DFT results

| compound | symmetry | method | Vzz(Mn) [×10²¹ V/m²] | Vzz(Si) [×10²¹ V/m²] | Si quadrupolar asymmetry parameter ηQ |
|---|---|---|---|---|---|
| SmMnSi | #129 | DFT (r2SCAN) | 0.02 | 0.62 | 0.00 |